According to r2SCAN, a twin boundary on the (31-44) plane of hcp Re has a min. Re-Re interatomic distance, d_min of 2.53 Å.